First-principles data

Ge(100)-(2×1), with one H on each dimer atom, reaction Ge-H* + Si2Cl6 → Ge-Cl* + SiH(SiCl3)Cl2 (ligand's swap with surface hydrogen; SiCl3 = trichlorosilyl), 1.28 nm² cell by transition-state theory on RPBE//r²SCAN+rVV10 (remark: not checked against measurements) -> log10(rate/s⁻¹) per free site from the gas at 1 Torr, 100 °C -26.6, log10(rate/s⁻¹) per free site from the gas at 1 Torr, 200 °C -20.9, log10(rate/s⁻¹) per free site from the gas at 1 Torr, 300 °C -17.2, log10(rate/s⁻¹) per free site from the gas at 1 Torr, 400 °C -14.5
α-cristobalite SiO2(101) with 4.9 single silanols per nm², reaction O-GeMe3* + H → O-GeMe2* + CH4 (ligand's removal by a hydrogen atom; following O-H* + GeMe4 → O-GeMe3* + CH4; the grafted Ge is bonded to one O of the surface), 1.63 nm² cell by transition-state theory on RPBE//r²SCAN+rVV10 (remark: not checked against measurements) -> log10(r/s⁻¹) per free site from the gas at 1 Torr and 100 °C -3.6, log10(r/s⁻¹) per free site from the gas at 1 Torr and 200 °C -1.8, log10(r/s⁻¹) per free site from the gas at 1 Torr and 300 °C -0.6, log10(r/s⁻¹) per free site from the gas at 1 Torr and 400 °C 0.2